crystal; system; functional; remark; fraction of the mode's kinetic energy on an N atom 2.21 Å from the defect's Na (largest fraction among 3 such atoms); fractional contribution to the mode's kinetic energy from the 2nd largest contributor of 3 nitrogen atoms 2.21 Å from the defect's sodium; mode kinetic energy fraction on N at 2.21 Å from the defect Na atom (3rd highest value among 3 such neighbors); kinetic energy distribution (KED) fraction for the Na atom in the defect
wurtzite gallium(III) nitride; Na dopant on a Ga site, charge +1, C3v symmetry, local vibrational mode: the highest of 3, 2-fold degenerate, in a phonon gap; r2SCAN meta-GGA; the ground state's spin is unsure; 0.31; 0.25; 0.20; 0.14